DFT results

Task: estimate the PBEsol+D3(BJ) result for Sr2Ca2Zn2Bi3As in Cm (remark: doubtful: it includes the strain energy of another functional's geometry).
Answer: mixing energy relative to SrCaZnAs2 and SrCaZnBi2 in the Cmc21 structure 6.331 meV/atom